At the r2SCAN molecular dynamics level, the recoil ejection of NH2 from the surface of amorphous Si2N2O with 1.7 NH2, 3.4 OH and 3.4 NH per nm² (kick along the outward normal to the group NH2 as a whole, which has 1 N-Si bond to the surface and whose N lies 0.66 Å below the highest atom, 1.18 nm² cell at 0 K, one trajectory after a recoil of 5.7 eV) (remark: a learned potential made the glass) shows a height gain of the NH₂ after 6.81 fs of 0.53 Å, a height gain of the NH₂ after 15.41 fs of 1.02 Å, a height gain of the NH₂ after 28.91 fs of 1.52 Å and a height gain of the NH₂ after 49.91 fs of 2.03 Å.
According to r2SCAN molecular dynamics, the recoil ejection of NH2 from the surface of rearranged form of amorphous Si3N4 with NH2 and NH (kick along the outward normal to the group NH2 as a whole, which has 1 N-Si bond to the surface and whose N lies 0.75 Å below the highest atom, 1.16 nm² cell at 0 K, one trajectory after a recoil of 6.206 eV) (remark: a learned potential made the glass) has a height gain of the NH₂ after 6.34 fs of 0.52 Å, a height gain of the NH₂ after 15.1 fs of 1.06 Å, a height gain of the NH₂ after 25.6 fs of 1.51 Å, a height gain of the NH₂ after 42.1 fs of 2.03 Å and a height gain of the NH₂ after 61.12 fs of 2.52 Å.